r2SCAN meta-GGA predicts that triclinic SrCl4 (100) in No. 2 (d_slab = 20.3 Å) has a computed band-gap energy of 2.8 eV.
DFT-LDA predicts that trigonal RbMnVCl6 (11-20) in No. 149 (d_slab = 12.6 Å) has a density of states N(E) averaged over approximately E_F ± 0.2 eV of 0.598 states/eV per atom, a near-E_F spin polarization of 100 % and a largest atomic spin magnetic moment of 4.320 μ_B.